Crystal & Space group & Case & Method & Density of states N(E) averaged over approximately E_F ± 0.2 eV [states/eV per atom] \\
\hline
Ir3Ga2Al & No. 123 & - & HSEsol & 0.198 \\
PdCu3 & I4/mmm & (100) surface, 9.2 Å film & BLYP & 0.275 \\
(010)-oriented Y2RhSi2 surface & No. 12 & thickness t = 8.3 Å & WC & 0.756 \\
(10-10)-oriented Pt3Cu2 surface & No. 164 & thickness t = 7.0 Å & DFT (PBEsol) & 1.082 \\